GGA-PBEsol run on YAu₂In, slab cut parallel to the (110) plane, t ≈ 7 Å, outermost Au atoms replaced with Ag finished: mean nearest-neighbour (NN) spacing = 2.919 angstrom, thickness d from the bottommost to the topmost atom = 5.073 angstrom, nearest-neighbor distance between a substituted site and the rest of the film = 2.908 angstrom
GGA-PBEsol run on Y₂AgSn (space group P4/mmm), Li atom occupying an Ag lattice site (Li_Ag), substituted fraction x = 1/8 finished: energy of substitution = 0.20 eV
r²SCAN run on MgCN2 (space group P63/mmc), (11-20) surface, 8.1 Å film finished: conduction band minimum below the vacuum level = 1.70 eV
r²SCAN+SOC run on Sc₂Pd₅Au₅ (space group C2/m), Cd atom occupying an Au lattice site (Cd_Au) (next to 4 Au, 6 Pd and 2 Sc), substituted fraction x = 1/15 finished: mean density of states in a window of roughly ±0.4 eV centred on EF = 0.310 states/eV per atom
r²SCAN run on (100)-oriented AuSn surface (space group Pnma), 8.7 Å thick film finished: WF = 4.41 eV
r²SCAN run on In4GaAs2Sb3 (space group Imm2), (100) surface, 8.9 Å film finished: E_vac − E_VBM = 4.82 eV
optB88-vdW run on Pt₂Si (space group P31m), Mg atom occupying a Si lattice site (Mg_Si) (site 1 of 2), substituted fraction x = 1/9 finished: mean density of states in a window of roughly ±0.4 eV centred on EF = 0.293 states/eV per atom
SevenNet-l3i5 (machine-learned potential) run on CsAg2Br2Cl (space group Ama2) finished: cell volume per atom = 36.0 Å^3/atom